Simulation summary

According to DFT-r2SCAN, Fe3SO6 in R3 (at 5 GPa) has a net magnetic moment of 0.40 μB/atom.